Relaxed structures from a DFT study of the ligand transfer F* + SiHCl(CH3)2 → Cl* + SiHF(CH3)2, which hands Cl to a top Sc atom (originally bonded to 5 F) on ScF3(100) at its fivefold site

They can include metastable forms and reference structures, such as a clean host or a free molecule. Learned potentials proposed many of the starting structures, and made any amorphous part.

A slab (C2ClF90H7Sc30Si), relaxed in r2SCAN+rVV10 with the first 35 atoms held:
131
Lattice="12.7155 0 0 0 12.7155 0 0 0 30" pbc="T T F"
F 8.837 1.39 6.002
F 1.21 3.934 6.002
F 6.298 6.477 6
F 11.379 9.02 6.001
F 3.749 11.561 6.002
Sc 8.912 1.263 7.825
Sc 1.282 3.806 7.824
Sc 6.368 6.349 7.822
Sc 11.455 8.892 7.823
Sc 3.825 11.435 7.824
F 10.866 0.598 7.906
F 0.639 1.844 7.917
F 3.237 3.141 7.907
F 5.725 4.387 7.915
F 8.323 5.684 7.906
F 10.812 6.931 7.918
F 0.694 8.227 7.902
F 3.183 9.474 7.919
F 5.78 10.771 7.904
F 8.268 12.017 7.918
F 4.487 0.663 8.087
F 6.963 1.904 8.101
F 9.573 3.205 8.089
F 12.049 4.447 8.099
F 1.943 5.748 8.091
F 4.419 6.989 8.096
F 7.029 8.292 8.088
F 9.506 9.533 8.1
F 12.117 10.835 8.087
F 1.877 12.076 8.102
Sc 0.005 0.001 8.293
Sc 5.091 2.544 8.293
Sc 10.177 5.087 8.293
Sc 2.548 7.63 8.292
Sc 7.634 10.173 8.293
F 8.964 1.137 9.991
F 1.32 3.713 10.002
F 6.398 6.205 9.971
F 11.511 8.763 9.973
F 3.905 11.326 9.975
F 12.649 0.127 10.207
F 5.035 2.706 10.205
F 10.125 5.256 10.204
F 2.475 7.759 10.21
F 7.551 10.369 10.197
F 6.948 8.293 11.832
F 9.507 3.2 11.912
Sc 6.364 6.364 11.921
Sc 11.447 8.879 11.924
Sc 3.824 11.446 11.926
F 4.419 0.656 11.994
Sc 8.908 1.266 11.965
F 6.974 1.858 12
Sc 1.274 3.803 11.978
F 1.873 5.743 12.04
F 4.436 6.951 12.028
F 9.517 9.49 11.987
F 12.047 10.802 11.98
F 1.899 12.03 11.99
F 12.057 4.409 12.051
F 10.821 0.648 12.211
F 0.678 1.877 12.212
F 3.196 3.216 12.179
F 8.272 5.773 12.171
F 10.851 6.973 12.221
F 0.644 8.3 12.217
F 3.231 9.531 12.18
Sc 7.629 10.159 12.216
F 5.738 10.85 12.233
F 8.311 12.05 12.216
Sc 5.096 2.549 12.261
F 5.774 4.459 12.253
Sc 10.164 5.067 12.259
Sc 2.548 7.627 12.269
Sc 0.002 12.694 12.263
F 8.893 1.551 13.993
F 1.231 3.908 14.026
F 6.382 6.651 13.999
F 11.344 9.008 13.998
F 3.766 11.574 14.005
F 5.133 2.427 14.209
F 10.088 4.947 14.22
F 2.633 7.595 14.23
F 7.578 9.687 14.154
F 0.071 12.475 14.208
F 8.2 11.991 15.044
Sc 8.814 1.063 15.906
Sc 6.392 6.48 15.913
Sc 11.417 8.831 15.904
Sc 3.806 11.483 15.919
F 10.723 0.483 16.023
F 0.608 1.871 15.994
F 3.157 3.163 16.043
Sc 1.257 3.779 15.992
F 5.764 4.581 16.034
F 12.064 4.397 16.135
F 0.578 8.229 16.111
Sc 7.687 10.327 16.068
F 6.986 1.802 16.174
F 1.91 5.684 16.191
F 8.216 5.772 16.217
F 10.778 6.969 16.157
F 9.539 9.515 16.245
F 3.228 9.593 16.177
F 5.721 10.833 16.151
F 4.431 0.602 16.321
Sc 5.101 2.601 16.328
F 9.471 2.97 16.309
Sc 10.117 4.939 16.338
F 4.533 7.042 16.299
F 12.054 10.669 16.318
F 1.944 12.026 16.274
Sc 12.68 12.664 16.324
Sc 2.546 7.622 16.352
F 7.018 8.361 16.439
Cl 8.264 12.015 17.842
F 1.214 3.677 18.114
F 12.661 0.106 18.16
F 5.081 2.79 18.153
F 10.19 5.051 18.182
F 2.476 7.698 18.193
H 12.176 5.951 19.223
H 11.132 3.138 19.34
H 1.179 6.327 19.522
H 12.222 1.764 19.653
Si 0.702 3.911 19.699
C 0.335 5.708 19.831
C 11.981 2.791 19.932
H 1.898 3.5 20.465
H 0.094 5.955 20.868
H 11.677 2.8 20.982

A slab (C2ClF90H7Sc30Si), relaxed in r2SCAN+rVV10 with the first 35 atoms held:
131
Lattice="12.7155 0 0 0 12.7155 0 0 0 30" pbc="T T F"
F 8.837 1.39 6.002
F 1.21 3.934 6.002
F 6.298 6.477 6
F 11.379 9.02 6.001
F 3.749 11.561 6.002
Sc 8.912 1.263 7.825
Sc 1.282 3.806 7.824
Sc 6.368 6.349 7.822
Sc 11.455 8.892 7.823
Sc 3.825 11.435 7.824
F 10.866 0.598 7.906
F 0.639 1.844 7.917
F 3.237 3.141 7.907
F 5.725 4.387 7.915
F 8.323 5.684 7.906
F 10.812 6.931 7.918
F 0.694 8.227 7.902
F 3.183 9.474 7.919
F 5.78 10.771 7.904
F 8.268 12.017 7.918
F 4.487 0.663 8.087
F 6.963 1.904 8.101
F 9.573 3.205 8.089
F 12.049 4.447 8.099
F 1.943 5.748 8.091
F 4.419 6.989 8.096
F 7.029 8.292 8.088
F 9.506 9.533 8.1
F 12.117 10.835 8.087
F 1.877 12.076 8.102
Sc 0.005 0.001 8.293
Sc 5.091 2.544 8.293
Sc 10.177 5.087 8.293
Sc 2.548 7.63 8.292
Sc 7.634 10.173 8.293
F 8.956 1.137 9.991
F 1.337 3.719 9.971
F 6.423 6.196 9.971
F 11.52 8.794 10.009
F 3.904 11.33 9.978
F 12.639 0.097 10.207
F 5.038 2.696 10.208
F 10.107 5.252 10.204
F 2.458 7.756 10.209
F 7.546 10.371 10.195
F 7.029 8.272 11.829
F 9.578 3.178 11.893
Sc 1.278 3.808 11.925
Sc 6.376 6.367 11.92
Sc 3.828 11.449 11.929
F 4.483 0.64 12.013
Sc 8.914 1.27 11.963
F 6.995 1.926 12.032
F 12.092 4.476 12.016
F 1.94 5.717 12.049
F 4.466 7.014 11.969
Sc 11.455 8.88 11.983
F 9.544 9.567 12.001
F 1.925 12.1 11.985
F 0.621 1.913 12.142
F 12.127 10.787 12.074
F 10.807 0.589 12.209
F 3.174 3.165 12.159
F 5.716 4.483 12.25
F 8.256 5.704 12.223
F 10.794 6.983 12.207
F 3.177 9.553 12.186
Sc 7.638 10.164 12.213
F 5.721 10.793 12.227
F 8.247 12.079 12.211
Sc 5.097 2.556 12.266
Sc 10.174 5.064 12.264
Sc 2.563 7.628 12.265
F 0.641 8.234 12.251
Sc 0.011 12.705 12.265
F 8.924 1.567 13.985
F 1.219 3.857 13.999
F 6.338 6.667 13.995
F 11.318 8.955 14.038
F 3.757 11.574 14.011
F 5.052 2.479 14.22
F 10.193 4.869 14.218
F 2.739 7.535 14.218
F 7.552 9.697 14.15
F 0.162 12.67 14.218
F 8.248 11.995 15.031
Sc 8.836 1.082 15.897
Sc 1.269 3.792 15.916
Sc 6.408 6.491 15.909
Sc 3.823 11.49 15.924
F 10.752 0.519 16.009
F 0.647 8.221 15.951
Sc 11.452 8.816 15.996
F 6.993 1.821 16.102
F 5.763 4.593 16.056
F 8.232 5.764 16.124
F 10.806 6.926 16.066
Sc 7.712 10.338 16.053
F 12.117 10.714 16.117
F 5.735 10.845 16.148
F 0.66 1.914 16.211
F 3.14 3.183 16.191
F 1.927 5.654 16.21
F 9.547 9.545 16.233
F 3.244 9.596 16.193
F 4.443 0.617 16.306
Sc 5.124 2.609 16.342
F 9.489 2.974 16.314
F 12.126 4.377 16.284
F 4.553 7.049 16.34
Sc 2.565 7.623 16.327
F 1.971 12.048 16.331
Sc 12.692 12.666 16.33
Sc 10.138 4.952 16.352
F 7.038 8.366 16.437
Cl 8.229 12.071 17.825
F 11.629 8.817 18.122
F 5.173 2.742 18.169
F 10.091 5.129 18.177
F 2.406 7.669 18.166
F 12.543 12.642 18.174
H 0.918 10.882 19.241
H 1.623 9.25 19.468
H 10.659 11.338 19.561
Si 11.899 9.241 19.726
C 0.872 9.957 19.82
H 9.559 10.003 19.956
C 10.549 10.42 20.142
H 11.768 7.936 20.409
H 1.093 10.207 20.861
H 10.606 10.685 21.201
